## V6Mo2Mn (C2/m), (010) surface, 4.3 Å film
HSE06 results
work function φ: 4.76 eV

## TaAu2Cu (P4/mmm, tetragonal), (110) face, 8.2 Å slab
PBEsol results
work function φ: 4.75 eV

## Sc3PtGa5 (P-62m, hexagonal), (10-10) face, 22.9 Å slab
r²SCAN results
work function φ: 3.79 eV

## TaNb11 (Immm, orthorhombic), (001) face, 9.8 Å slab
vdW-DF2 results
work function φ: 4.02 eV

## Fe6Ga (R-3m, rhombohedral), (0001) face, 17.1 Å slab
r2SCAN+rVV10 results
work function φ: 3.84 eV

## Ir3Ni (P-6m2, hexagonal), (11-20) face, 8.1 Å slab
r2SCAN+SOC results
work function φ: 4.89 eV

## Ti5C4O (Immm), (010) surface, 8.5 Å film
LDA results
work function φ: 3.95 eV

## W2B3 (Imm2), (100) surface, 6.1 Å film
r2SCAN+SOC results
work function φ: 5.11 eV

## ScAsS (P4/nmm, tetragonal), (100) face, 9.1 Å slab
PBEsol results
work function φ: 4.96 eV

## Zr3CAs (Cmcm, orthorhombic), (110) face, 10.0 Å slab
PBEsol results
work function φ: 3.43 eV

## Pt3In (P63/mmc, hexagonal), (0001) face, 9.2 Å slab
PBEsol results
work function φ: 5.21 eV

## CaLa2Pd, film, in (100) orientation,, thickness t ≈ 11 Å (ordered-cell indices), Ba substitution at the outermost Ca sites
HSE06 results
work function φ: 2.46 eV

## CrGeO4 (I41md), (110) surface, 6.6 Å film
PBEsol results
work function φ: 6.46 eV

## YHfN2 (R-3m), (11-20) surface, 4.9 Å film
optB88-vdW results
work function φ: 3.12 eV

## ZrTiGe (I4/mmm), (001) surface, 14.8 Å film
PBEsol results
work function φ: 3.27 eV

## PdNiSn2 (P-3m1, trigonal), (11-20) face, 8.0 Å slab
optB86b-vdW results
work function φ: 4.62 eV

## RhNi4 (I4/mmm, tetragonal), (110) face, 7.2 Å slab
PBEsol results
work function φ: 5.07 eV

## MoPt2 (Immm, orthorhombic), (110) face, 6.8 Å slab
HSE06 results
work function φ: 5.24 eV

## Mg3PdAl3Ge2 (P-62m, hexagonal), (10-10) face, 17.5 Å slab
r2SCAN+rVV10 results
work function φ: 3.99 eV

## VNiGa (P63/mmc, hexagonal), (10-10) face, 10.7 Å slab
HSE06 results
work function φ: 5.17 eV

## Ba2PtAuAl4, film, in (010) orientation,, ca. 8 Å thick, in the ordered crystal's own setting
GAM results
work function φ: 3.63 eV

## MnCoSe2 (P-4m2), sheet, 1 layer
r2SCAN+rVV10 results
remark: doubtful
work function φ: 5.28 eV

## TaMn5Al4 (P4/mmm, tetragonal), (101) face, 11.7 Å slab
r²SCAN results
work function φ: 4.06 eV

## Ti3Sb (I4/mcm, tetragonal), (101) face, 9.3 Å slab
LDA results
work function φ: 3.77 eV

## Ta2NbP, film, in (010) orientation,, ca. 14 Å thick, in the ordered crystal's own setting
LDA results
work function φ: 4.13 eV

## AuAg8, film, in (110) orientation,, film thickness ~12 Å, {100}-oriented with respect to the parent cubic axes
HSE06 results
work function φ: 4.12 eV

## AuBi2Te (R-3m), (11-20) surface, 8.3 Å film
SOGGA results
work function φ: 4.32 eV

## ScGeTe3, iodine atom occupying a tellurium lattice site (I_Te) (next to 3 Ge and 3 Sc) in a sheet, site fraction 1/12
HSE06 results
work function φ: 5.55 eV

## ZrRh8Sb2 (Immm, orthorhombic), (001) face, 6.1 Å slab
HSE06 results
work function φ: 4.80 eV

## SrAu5Zn (I-4m2, tetragonal), (100) face, 3.6 Å slab
PBEsol results
work function φ: 4.89 eV

## ScPd5Zn4 (P4/mmm, tetragonal), (110) face, 4.5 Å slab
HSE06 results
work function φ: 4.11 eV

## InTeS2 (R-3m, rhombohedral), (11-20) face, 7.5 Å slab
r²SCAN results
work function φ: 4.51 eV